{"compound": "tetragonal Mg2LaPt2", "space_group": "I4/mmm", "system": "Co at the Pt position, site fraction 1/10", "method": "DFT-PBEsol", "energy of substitution [eV]": 2.40}
{"compound": "monoclinic GaAl2Te3", "space_group": "C2/m", "system": "Si at the Al position (next to 1 Al and 3 Te), site fraction 1/12", "method": "MACE-MPA-0 (machine-learned potential)", "remark": "doubtful: it includes the strain energy of another functional's geometry", "energy of substitution [eV]": 0.84}
{"compound": "B1 scandium monoselenide", "system": "I at the Se position, site fraction 1/16", "method": "optB88-vdW", "remark": "doubtful: it includes the strain energy of another functional's geometry", "energy of substitution [eV]": 2.22}
{"compound": "Ba4SrGaAl5", "space_group": "P-6m2", "system": "Zn substituting for Ga, 1 in 4", "method": "SevenNet-l3i5 (machine-learned potential)", "energy of substitution [eV]": 0.31}
{"compound": "rhombohedral CaMgY2Au4", "space_group": "R-3m", "system": "Cd at the Ca position, site fraction 1/4", "method": "PET-OMat-S (machine-learned potential)", "energy of substitution [eV]": 0.42}
{"compound": "monoclinic In3Al2AsSb4", "space_group": "C2", "system": "Bi at the Sb position (site 3 of 4), site fraction 1/12", "method": "DFT-PBEsol", "energy of substitution [eV]": 0.45}
{"compound": "CsGdS2", "space_group": "R-3m", "system": "Rb substituting for Cs, 1 in 7", "method": "DFT-r2SCAN", "remark": "doubtful: it includes the strain energy of another functional's geometry", "energy of substitution [eV]": 0.00}
{"compound": "rock salt tin telluride", "system": "Se at the Sn position, site fraction 1/16", "method": "DFT-PBEsol", "energy of substitution [eV]": 1.44}
{"compound": "MgTe", "space_group": "R3m", "system": "Se substituting for Te (site 1 of 3), 1 in 21", "method": "DFT-r2SCAN", "energy of substitution [eV]": -0.70}
{"compound": "tetragonal SrMgRh2Ge2", "space_group": "P4mm", "system": "Sn at the Ge position (site 1 of 2), site fraction 1/8", "method": "DFT-HSE06", "remark": "doubtful: it includes the strain energy of another functional's geometry", "energy of substitution [eV]": 0.30}
{"compound": "InAl7As8", "space_group": "Pmm2", "system": "Zn substituting for In, 1 in 4", "method": "r²SCAN+rVV10", "energy of substitution [eV]": 0.75}
{"compound": "tetragonal CaRuFeSi2", "space_group": "I-4m2", "system": "Cu at the Fe position, site fraction 1/5", "method": "MACE-MPA-0 (machine-learned potential)", "energy of substitution [eV]": 0.17}